Computed values

Compound & Theory & Remark & Reaction enthalpy at 298 K [kJ/mol] & Gibbs energy of reaction at 100 °C and 1 bar [kJ/mol] & Gibbs energy of reaction at 200 °C and 1 bar [kJ/mol] & Gibbs energy of reaction at 300 °C and 1 bar [kJ/mol] & Gibbs energy of reaction at 400 °C and 1 bar [kJ/mol] \\
\hline
homogeneous gas reaction in which AlHF$_2$ and SiH$_4$ swap ligands to yield AlH$_2$F and SiH$_3$F & ωB97M-V//ωB97X-D3(BJ) & not checked against measurements & 60.4 & 56.5 & 55.5 & 54.6 & 53.6 \\